{"formula": "magnesium mercury zinc sulfide (MgHgZn2S4)", "sg": "R3m, no. 160", "case": "(0001) in-plane biaxial strain of -2.4%", "xc": "r2SCAN", "minimum optical phonon frequency ω_min at the Γ point (imaginary modes negative) [cm⁻¹]": 27.99}
{"formula": "barium gallium hydride (BaGa2H6)", "sg": "R3m, no. 160", "xc": "RS-DDH+SOC", "calculated band gap [eV]": 4.34}